DFT results

[r2SCAN+rVV10] a-Si2N2O (NH2: 1.7 nm⁻², OH: 3.4 nm⁻², NH: 3.4 nm⁻²), reaction O-H* + Hf(NMe2)4 → O-Hf(NMe2)3* + HNMe2 (Hf(NMe2)4 = tetrakis(dimethylamido)hafnium) at a full inhibitor layer of (dimethylamino)trimethylsilane (bound by SiMe3(NMe2) + H* → SiC3H9* + C2H7N; 2.5 per nm²), less one molecule per cell,, 1.18 nm² supercell (remark: not checked against measurements; its edge-sharing tetrahedra may be unusually reactive; one patch of a glass that a learned potential made; the slab has a lower form): ETS relative to the separated reactants = -0.33 eV, transition-state energy relative to the adsorbed state = 0.50 eV, transition-state energy difference between the inhibited and uninhibited surfaces (inhibited − uninhibited, each at its best site) = 1.16 eV, reaction energy before product desorption, relative to the separated reactants = -1.43 eV, reaction energy to the fully separated products, referenced to the separated reactants = -0.69 eV
[rev-vdW-DF2//r2SCAN+rVV10] clean Ru(0001), Co(CO)3(NO) adsorbed, 1.01 nm² supercell (remark: this method missed its lab check on desorption): non-dissociative adsorption energy (negative if bound) = -3.54 eV
[transition-state theory on HSE06-D3(BJ)//r2SCAN+rVV10] amorphous HfO2 film surface with an areal OH density of 6.7/nm², ZrCl4 adsorbed on a full inhibitor layer of butanethiol (bound by BuSH + OH* → C4H9S* + H2O; 3.3 per nm²), less one molecule per cell,, 1.19 nm² supercell (remark: not checked against measurements; one patch of a glass that a learned potential made; with estimated vibrations): molecular desorption activation energy from the local Arrhenius slope at 250 °C = 1.92 eV, common logarithm of k_des in s⁻¹ for the molecularly adsorbed species leaving intact at 150 °C = -3.7, common logarithm of k_des in s⁻¹ for the molecularly adsorbed species leaving intact at 250 °C = 0.6, common logarithm of k_des in s⁻¹ for the molecularly adsorbed species leaving intact at 350 °C = 3.6
[optB88-vdW//r2SCAN+rVV10] β-Si3N4(0001) with 6.0 OH and 6.0 NH per nm², carrying the product of O-H* + Mo(MeCp)(CO)2(NO) → O-Mo(CO)2(NO)* + MeCpH, reaction Mo(CO)2(NO)* + H2 → Mo(CO)(NO)(H2)* + CO, 1.50 nm² supercell (remark: not checked against measurements; the precursor's own reaction is doubtful; the slab has a lower form): reaction energy before product desorption, relative to the separated reactants = 1.12 eV, reaction energy to the fully separated products, referenced to the separated reactants = 1.33 eV, energy required to desorb the gaseous product = 0.21 eV
[optB88-vdW//r2SCAN+rVV10] clean Pt(111), H2 adsorbed on a full inhibitor layer of acetylacetone (enol) (bound by Hacac → C5H7O2* + ½ H2; 2.4 per nm²), 1.67 nm² supercell (remark: r2SCAN+rVV10 missed its lab check on layers' densities and losses): non-dissociative adsorption energy (negative if bound) = -0.10 eV
[transition-state theory on r2SCAN+rVV10] clean (100) surface of TiN, reaction Ru(EtCp)(NC4H4) → C11H12NRu* + H* (by C-H scission, on the surface's metal atoms; Ru(EtCp)(NC4H4) = (ethylcyclopentadienyl)(pyrrolyl)ruthenium) at a full inhibitor layer of butanethiol (bound by BuSH → C4H9S* + ½ H2; 5.6 per nm²), lateral cell area 1.78 nm², under 10 Pa of gas (remark: not checked against measurements; a structure isn't fully relaxed; from a constrained structure, not a true saddle; its electronic state is in doubt; the final products' energy is unknown; the inhibitors move aside, over an unknown barrier; the reference layer relaxed to a lower form; with estimated vibrations): log10(net TOF / s⁻¹) at 150 °C, without competing reactions = -70.0, log10(net TOF / s⁻¹) at 250 °C, without competing reactions = -56.8, log10(net TOF / s⁻¹) at 350 °C, without competing reactions = -47.8
[transition-state theory on optB88-vdW//r2SCAN+rVV10] Cu(100) surface with a c(2×2) half layer of Cl in fourfold hollows, reaction RuO4 → RuO3(Cl)* + O* (insertion of its Ru=O into the surface's bond to Cl, with what it took from the surface in brackets, in which further bonds part too), lateral cell area 1.01 nm², under 10 Pa of gas (remark: r2SCAN+rVV10 missed its lab check on sticking probabilities; a higher saddle may lie on the way; the saddle may be that of another motion): Arrhenius activation energy of the reaction from the adsorbed state at 250 °C = 1.25 eV, log10 of the rate constant from the adsorbed state in s⁻¹ at 250 °C = -1.7, log₁₀ of the forward reaction rate per surface site (s⁻¹) at 250 °C, back reaction ignored = -9.8
[transition-state theory on rev-vdW-DF2//r2SCAN+rVV10] clean W(110), reaction Ta(NtBu)(NMe2)3 → C10H26N4Ta* + H* (by C-H scission; Ta(NtBu)(NMe2)3 = (tert-butylimido)tris(dimethylamido)tantalum) at a full inhibitor layer of butanethiol (bound by BuSH → C4H9S* + ½ H2; 6.1 per nm²), lateral cell area 1.48 nm², under 10 Pa of gas (remark: not checked against measurements; from a constrained structure, not a true saddle; with estimated vibrations): Arrhenius activation energy of the reaction from the adsorbed state at 250 °C = 6.57 eV, log10 of the rate constant from the adsorbed state in s⁻¹ at 250 °C = -54.2, log10 of the reactive sticking coefficient at 250 °C = -70.1
[transition-state theory on rev-vdW-DF2//r2SCAN+rVV10] Cu2O(100) with 5.6 bridging OH per nm² (a model of copper's native oxide), reaction O-H* + HfCl4 → O-HfCl3* + HCl at a full inhibitor layer of 3-hexyne (bound by hexyne + H* → C6H11*; 2.8 per nm²), 1.43 nm² cell, gas at 10 Pa (remark: not checked against measurements; a higher saddle may lie on the way; an unconfirmed saddle; the rate leaves out the wait in a deeper state, so may be far too fast; with estimated vibrations): log10(net TOF / s⁻¹) at 150 °C, without competing reactions = 0.3, log10(net TOF / s⁻¹) at 350 °C, without competing reactions = -0.2
[transition-state theory on rev-vdW-DF2//r2SCAN+rVV10] amorphous SiO2 surface with an OH density of 4.1 nm⁻² and chemisorbed O-Co(C5H5)* formed when cobaltocene reacts at O-H* and releases CpH, H2 adsorbed, lateral cell area 1.45 nm², under 10 Pa of gas (remark: not checked against measurements; one patch of a glass that a learned potential made; the precursor's own reaction is doubtful; the slab has a lower form): log₁₀ of the equilibrium fractional surface coverage of the undissociated molecule at 250 °C, reactions excluded = -3.1
[transition-state theory on r2SCAN+rVV10] clean Mo(110), Si(NCO)4 adsorbed on a full inhibitor layer of butanethiol (bound by BuSH → C4H9S* + ½ H2; 5.9 per nm²), lateral cell area 1.54 nm², under 10 Pa of gas (remark: not checked against measurements; with estimated vibrations): log₁₀ of the equilibrium fractional surface coverage of the undissociated molecule at 250 °C, reactions excluded = -9.7
[r2SCAN+rVV10] amorphous MoO3 with 4.1 OH per nm² (a model of molybdenum's native oxide), carrying the product of Ru(PhEt)(Et-chd) → Ru(PhEt)* + Et-chd, H2 adsorbed, 1.46 nm² supercell (remark: a structure isn't fully relaxed; includes a rearrangement of the surface; its electronic state is in doubt; one patch of a glass that a learned potential made; the precursor's own reaction is doubtful): Δμz of the cell on adsorption, with z along the outward normal and positive meaning positive end outward = -0.20 e Å, zero-point energy correction to the adsorption energy = 0.19 eV, ΔS_ads (harmonic, 250 °C, 1 bar) = -135 J/(mol K)
[r2SCAN+rVV10] OH-terminated wz-CoO(0001), 5.7 bridge-bonded OH per nm², a model for cobalt's native oxide, reaction O-H* + Hf(NMe2)4 → O-Hf(NMe2)3* + HNMe2 (Hf(NMe2)4 = tetrakis(dimethylamido)hafnium) at a full inhibitor layer of (dimethylamino)trimethylsilane (bound by SiMe3(NMe2) + H* → SiC3H9* + C2H7N; 2.8 per nm²), 1.40 nm² supercell (remark: not checked against measurements; a product has no bond to the surface, and might desorb; a surface atom is drawn up, over an unknown barrier): reaction energy before product desorption, relative to the separated reactants = 1.19 eV, reaction energy to the fully separated products, referenced to the separated reactants = 1.74 eV
[transition-state theory on optB88-vdW//r2SCAN+rVV10] clean (110) surface of NiAl, reaction HfCp(NMe2)3 → C11H22HfN3* + H* (by C-H scission; HfCp(NMe2)3 = (cyclopentadienyl)tris(dimethylamido)hafnium), lateral cell area 0.92 nm², under 10 Pa of gas (remark: r2SCAN+rVV10 missed its lab check on sticking probabilities; crowded by its periodic images): Arrhenius activation energy of the reaction from the adsorbed state at 250 °C = 1.21 eV, log10 of the rate constant from the adsorbed state in s⁻¹ at 250 °C = 3.7
[r2SCAN+rVV10] Si(100)-(2×1), with one H on each dimer atom, carrying the product of Mo(cht)(CO)3 → Mo(cht)(CO)2* + CO, H2 adsorbed, 1.18 nm² supercell (remark: not checked against measurements): non-dissociative adsorption energy (negative if bound) = -0.06 eV
[transition-state theory on r2SCAN+rVV10] hydroxylated monoclinic ZrO2(-111), with 4.5 bridging OH per nm², carrying the product of Ru(chd)(CO)3 → Ru(chd)(CO)2* + CO, reaction Ru(chd)(CO)2* + H2 → RuH(CO)2(chd·H)*, lateral cell area 1.33 nm², under 10 Pa of gas (remark: not checked against measurements; other bonds change too; the adsorbed and transition states count from slightly different forms of the surface; the reference surface relaxed to a lower form; the saddle may be that of another motion; with estimated vibrations): log10 A (s⁻¹), reaction from the adsorbed state, 250 °C = 12.4, log10 of the rate constant from the adsorbed state in s⁻¹ at 250 °C = 4.3